Simulation summary

1. I⁺ fragment ion production via e⁻ + ZrI3 → ZrI2 + I⁺ + 2e⁻ in the gas phase: PBE0-D3(BJ)//ωB97X-D3(BJ) (remark: not checked against measurements; includes a large, rough spin-orbit shift) thermochemical threshold energy at 0 K 14.08 eV
2. H-Si(100)(2×1) with one Si-H bond on each dimer atom, one impact of a neutral 25 eV He atom, incident along the normal, on a line that passes 1.92 Å from Si 1.2 Å below the top and 0.14 Å from Si 2.5 Å below the top, slab at 0 K, depths below the host's highest atom, negative above it: r²SCAN molecular dynamics (remark: the pseudopotentials make the closest collision's repulsion too low; one trajectory, not a mean) gain in potential energy (at 12.1 fs) 15.36 eV, gain in potential energy (at 13.1 fs) 21.87 eV, gain in potential energy (at 18.8 fs) 2.69 eV, gain in potential energy (at 23.6 fs) 3.56 eV, gain in potential energy (at 30.8 fs) 4.76 eV, gain in potential energy (at 35.6 fs) 5.02 eV
3. bare TiN(100), MoO2Cl2 adsorbed on a full inhibitor layer of pyrrole (bound by pyrrole → C4H4N* + ½ H2; 3.9 per nm²), 1.78 nm² cell: rev-vdW-DF2//r²SCAN+rVV10 (remark: not checked against measurements; the inhibitors move aside, over an unknown barrier) molecular adsorption energy (negative if bound) -1.62 eV
4. CH3CHCH adsorbed on Ir(111): RPBE//rev-vdW-DF2 (remark: the same calculation in rev-vdW-DF2 missed its lab check; some starts fell apart, so it may be short-lived) formation energy (against CH4(g) and H2(g)) 2.92 eV
5. CH3C(CH)CH* → CH3CCH* + CH* on W(110): rev-vdW-DF2 C-C distance in the transition state (breaking bond) 1.83 Å, magnitude of the transition state's imaginary frequency (rigid slab) 353 cm-1, net Bader charge on the adsorbate in the transition state -1.79 e, zero-point correction to the forward barrier -0.06 eV
6. ScNi4Sn [F-43m], structure optimized with r2SCAN: LAK product ρλ of resistivity and mean free path (constant mean free path) 14.5 ×10⁻¹⁶ Ω m²
7. the aqueous cleavage of the Si-O bond of Si(CH3)(OH)2-OSiH3 (a cluster model of a low-k organosilicate) by water (helped by ethylenediamine), 3 further explicit waters, etchant at 1 mol/L, associative path: B3LYP-D4/C-PCM (remark: this method missed its lab check) Gibbs energy rise at 25 °C (between the two points that set ωB97M-V's barrier) 58.9 kJ/mol
8. MgSiO3 glass, one H2 molecule, energetically preferred site in one glass model, centered 2.43 Å from the nearest atom of the unperturbed network, closest approach H–O at 2.19 Å, guest at rest: r²SCAN+rVV10 (remark: a learned potential made the glass) Bader charge of the molecule -0.02 e, bond length in the molecule 0.755 Å, largest displacement of an atom of the glass 0.09 Å, strain energy of the glass 0.03 eV
9. process NH3 + SiF(NH2)2(NHSiH3) → SiH3(NH2) + SiF(NH2)3 in the aqueous phase, 1 M in pure H2O, no dissociation, no explicit solvent waters: r²SCAN-D4/SMD//B3LYP-D4 (remark: checked against only a few measurements) Gibbs energy of reaction at 25 °C 8.9 kJ/mol
10. loss of one H atom from adsorbed CH2NH2 to the surface, forming CHNH2* and H*, on Si-terminated MoSi2(112) in the tetragonal phase: harmonic transition-state theory on RPBE//rev-vdW-DF2 (remark: the surface itself rearranges) log10 of the backward rate constant in s⁻¹ (300 °C, per site at unit coverages) 1.3
11. rutile TiO2 with 1 Ti replaced by W and 2 O by N in a supercell of 8 formula units, lowest-energy configuration in the search, zero-stress geometry, symmetry Cm: DD-PBE0 on r²SCAN+rVV10 geometries (remark: not checked against measurements) calculated band gap 2.75 eV
12. bare C54-TiSi2(001), reaction Mo(CO)6 → Mo(CO)5* + CO* (with further changes of bonds), 1.57 nm² cell: rev-vdW-DF2//r²SCAN+rVV10 (remark: r2SCAN+rVV10 missed its lab check on barriers; includes a rearrangement of the surface; other bonds change too; the adsorbed molecule has a nearly broken bond; the slab has a lower form) activation barrier (from the adsorbed state) 0.38 eV
13. Ba + Ir system (two neutral atoms in free space), lowest potential curve found, separated-atom asymptote set to zero: scalar-relativistic ωB97M-V (remark: not checked against measurements; lacks spin-orbit coupling, which matters here) interaction energy (1.2 Å apart) 128.3 eV, interaction energy (1.3 Å apart) 79.37 eV, interaction energy (1.4 Å apart) 48.42 eV, interaction energy (1.5 Å apart) 28.66 eV, interaction energy (1.6 Å apart) 16.03 eV, interaction energy (1.8 Å apart) 3.052 eV
14. gas-phase silylation Mo(CH2CHCH2)Cp(CO)2 + SiH4 → Mo(CH2CHCH2)(SiH3)(CO)2 + CpH: ωB97X-D3(BJ) (ωB97X-V for some structures) reaction entropy at 298 K and 1 bar 55.0 J/(mol K), zero-point contribution to the reaction enthalpy -0.9 kJ/mol
15. wurtzite GaN, complex formed by interstitial hydrogen and a nitrogen self-interstitial (H_{i}–N_{i}), charge +1, C1 symmetry, atom: the defect's H, with 1 N as neighbours: r2SCAN meta-GGA single-atom (Einstein) wavenumber (stiffest axis, with all other atoms held) 3077 cm-1, single-atom (Einstein) wavenumber (middle axis, with all other atoms held) 1452 cm-1, single-atom (Einstein) wavenumber (softest axis, with all other atoms held) 1101 cm-1
16. gaseous RuCl3Br⁺, doublet, cation of: bromotrichlororuthenium: ωB97X-D3(BJ) Hirshfeld charge on the Ru atom 0.62 e, Hirshfeld charge on each Cl atom 0.07 e, Hirshfeld charge on the Br atom 0.16 e, Hirshfeld spin population on the Ru atom 0.59, Hirshfeld spin population on each Cl atom 0.09, Hirshfeld spin population on the Br atom 0.13
17. indium zinc oxide (amorphous, 1 In per 5 Zn), O atom (bonded to 2 In and 2 Zn; 3.66 Å from the defect) at interstitial H (charge -1; as a hydroxyl; nearest metals Zn at 2.4 Å, Zn at 2.5 Å, In at 2.6 Å, Zn at 2.7 Å and In at 2.9 Å): HSE06 on r²SCAN geometries (remark: such values missed their lab check; a learned potential made the glass; it may ionize in a larger cell; metals trap two of the electrons, and in HSE06 such forms are almost never as stable as charge +1) quadrupole coupling C_Q of ¹⁷O 2.69 MHz
18. gaseous W(OSi(NH2)3)F5: ωB97X-D3(BJ) dipole moment 5.51 D
19. near-interface Si dangling bond with three Si back-bonds at Si2N2O/Si(001), 1.0 Å into the Si from interface 2, total charge 0, reaction: Si-H → bare Si + H on a nearby anion: HISS + transition-state theory with a kT/h prefactor (remark: one path at one site in one model; the same calculation in HSE06 missed its lab check) log10 of the zero-point-corrected forward rate per second (at 125 °C) -23.5, log10 of the zero-point-corrected forward rate per second (at 400 °C) -8.4, log10 of the zero-point-corrected reverse rate per second (at 125 °C) -3.2, log10 of the zero-point-corrected reverse rate per second (at 400 °C) 3.6
20. Li + Sb system (two neutral atoms in free space), lowest potential curve found, separated-atom asymptote set to zero: scalar-relativistic LDA (remark: not checked against measurements) interaction energy (0.35 Å apart) 890.4 eV, interaction energy (0.4 Å apart) 634.1 eV, interaction energy (0.45 Å apart) 467.4 eV, interaction energy (0.5 Å apart) 354.5 eV, interaction energy (0.6 Å apart) 213.9 eV, interaction energy (0.7 Å apart) 131.2 eV
21. step in which adsorbed CHCHCHCH(CH)O and adsorbed O react to give adsorbed CHCHCHCH(C)O and adsorbed OH on Mo(111): r²SCAN+rVV10//rev-vdW-DF2 (remark: not checked against measurements) reaction energy (each species adsorbed separately) -0.08 eV
22. Pca2_1 Hf0.5Zr0.5O2 (101) slab in vacuum (8 cation layers), polar axis c, Hf and Zr in alternate planes, at -1.5% biaxial strain, with 1 × (OH⁻ added on the positive face and H⁺ added on the negative face) per 36 Å² cell: LDA on r²SCAN+rVV10 geometries (remark: not checked against measurements; sensitive to the arrangement of H) vacuum level at the polarization's positive face minus that at its negative face -0.03 eV
23. the gas-phase dissociative electron attachment e⁻ + Fe(C2Me2)(CO)3 → Fe(C2Me2)(CO)2⁻ + CO, C2Me2: 2-butyne: r²SCAN-D4//ωB97X-D3(BJ) (remark: not checked against measurements; the double hybrid and the other functionals disagree) thermochemical threshold energy at 0 K 0.06 eV
24. gaseous GeH2(vinyl), name: dihydrido(vinyl)germanium: binary-encounter-Bethe (BEB) theory on Hartree-Fock orbitals with an ωB97M-V threshold (remark: not checked against measurements) peak total electron-impact ionization cross section 9.23 Å², electron energy at the peak of the ionization cross section 64 eV